Calculated properties

We ran r2SCAN molecular dynamics on the recoil ejection of N from the surface of initially clean Cu(111) surface with N at a coverage of 9.1 × 10¹⁴ cm⁻² (T = 0 K, cell area A = 0.66 nm², E_recoil = 5.748 eV, outward and ⊥ surface, outermost N bound to 3 substrate Cu atoms, single trajectory) and found that its greatest force pulling the N back is 4.72 eV/Å, its rise of the N at the greatest force is 0.62 Å, its angle of its flight from the normal (as the N comes clear) is 18 degrees, its kinetic energy of its lateral motion (as the N comes clear) is 0.02 eV, its kinetic energy of the slab (as the N comes clear) is 0.48 eV and its largest displacement in the slab (as the N comes clear) is 0.47 Å.